DFT results

Compound, Symmetry, Method, Result
Ba3CoN3, P63/m, r²SCAN, shear modulus μ 18.8 GPa; modulus of elasticity in tension 47.9 GPa; Poisson's coefficient ν 0.27; theoretical density 5.34 g/cm³; bulk modulus 29.9 GPa; A^U 0.71
BeMoN2, P6_3mc, r²SCAN, electric field gradient (EFG) Vzz at beryllium nuclei -0.76 ×10²¹ V/m²; EFG asymmetry (Be) 0.00; magnitude of CQ(Be) 0.974 MHz; frequency of the uppermost Be NQR line 0.487 MHz; electric field gradient (EFG) Vzz at molybdenum nuclei -5.39 ×10²¹ V/m²; EFG asymmetry (Mo) 0.00
AgTeO2(NO3), Pbcn, r²SCAN, silver 4d occupation number per atom 9.9; occupied Ag 4d band center relative to the valence band maximum -1.11 eV; nitrogen 2p occupation number per atom 1.8; occupied N 2p band center relative to the valence band maximum -8.40 eV; tellurium 5s occupation number per atom 1.5; occupied Te 5s band center relative to the valence band maximum -9.21 eV
Y3BiO7, P-1, r²SCAN, elastic constant C45 9.6 GPa; elastic constant C46 0.9 GPa; elastic constant C56 2.6 GPa
Ba2Pd6BP, R-3m, r²SCAN, B0 103 GPa
P15H, P-1, r²SCAN+rVV10, average electron effective mass 0.80 m₀
orthorhombic cesium dihydrogen arsenate, -, r²SCAN, cesium 5p occupation number per atom 6.0; occupied Cs 5p band center relative to the valence band maximum -5.53 eV; hydrogen 1s occupation number per atom 0.4; occupied H 1s band center relative to the valence band maximum -6.33 eV; arsenic 4s occupation number per atom 0.6; occupied As 4s band center relative to the valence band maximum -8.29 eV
NaTl3Np2Te6, C2/m, r²SCAN+rVV10, average QTAIM atomic volume of Na 10.2 Å^3; average QTAIM atomic volume of Tl 32.1 Å^3; average QTAIM atomic volume of Np 22.6 Å^3; average QTAIM atomic volume of Te 44.0 Å^3